Calculated properties

We ran PBE on 10H-silicon carbide (P3m1) (+3.6% [1-100] uniaxial strain) and found that its hole mass (harmonic mean over directions) is 0.660 m_e, its energy relative to the unstrained cell is 18.70 meV/atom and its uniaxial stress, positive in tension is 15.73 GPa. When unstrained SiC (alpha, wurtzite, P63mc) is measured, the hole mass is 1 m_e (300 K). When cubic InB3N4 (P-43m) is calculated with PBE, the hole mass (harmonic mean over directions) is 0.968 m_e, the shear modulus (Hill average) is 140.6 GPa, the Young's modulus (Hill average) is 357.4 GPa, the elastic constant C11 is 438.1 GPa and the elastic constant C12 is 170.9 GPa. We ran PBE on orthorhombic Sc2InAlN4 (Pmmm) ((001) in-plane biaxial strain of -0.75%) and found that its hole mass (harmonic mean over directions) is 0.322 m_e, its energy relative to the unstrained cell is 1.804 meV/atom and its mean in-plane stress, positive in tension is -3.320 GPa. When YSc3InN5 (Imm2) is calculated with r²SCAN, the hole mass (harmonic mean over directions) is 0.458 m_e. We ran PBE on orthorhombic ordered Sn0.5Si0.5O2 (Imm2) (under an applied pressure of 7.5 GPa) (remark: doubtful) and found that its hole mass (harmonic mean over directions) is 3.561 m_e. When monoclinic ordered AlAs0.5Sb0.5 (Cm) (ordered, space group Cm, 61% unlike pairs) is calculated with PBE, the hole mass (harmonic mean over directions) is 0.189 m_e. We ran rSCAN on orthorhombic MgCd2Zn2Te5 (Imm2) and found that its hole mass (harmonic mean over directions) is 0.265 m_e. We ran PBE on hexagonal ordered Mo0.5W0.5Te2 (P-6m2) (remark: doubtful) and found that its hole mass (harmonic mean over directions) is 0.558 m_e.